[hybrid DFT (HSE06)] ScU3O10 in P-1: me* (lightest direction) = 8.6 m_e, electron density-of-states effective mass = 21 m_e, conduction band effective density of states Nc at 300 K = 2.4e+21 per cm³, hole DOS effective mass = 30 m_e, effective density of states in the valence band at 300 K = 4.1e+21 per cm³
[HSE06 + spin-orbit coupling] Bi4As2S3 in P-3m1: me* (lightest direction) = 0.15 m_e, largest principal electron effective mass = 1.9 m_e, electron density-of-states effective mass = 0.26 m_e, conduction band effective density of states Nc at 300 K = 3.2e+18 per cm³, effective mass of a hole (m*h) = 0.29 m_e, smallest eigenvalue of the hole effective mass tensor = 0.20 m_e
[hybrid DFT (HSE06)] 1T-vanadium(IV) sulfide: me* (lightest direction) = 0.28 m_e, largest principal electron effective mass = 3.9 m_e, electron density-of-states effective mass = 0.60 m_e, conduction band effective density of states Nc at 300 K = 1.2e+19 per cm³, effective mass of a hole (m*h) = 0.28 m_e, smallest eigenvalue of the hole effective mass tensor = 0.19 m_e
[hybrid DFT (HSE06)] Nb2WSe4S2 in P3m1: me* (lightest direction) = 1.2 m_e, electron density-of-states effective mass = 2.0 m_e, conduction band effective density of states Nc at 300 K = 7e+19 per cm³, effective mass of a hole (m*h) = 0.77 m_e, smallest eigenvalue of the hole effective mass tensor = 0.71 m_e, largest principal hole effective mass = 0.80 m_e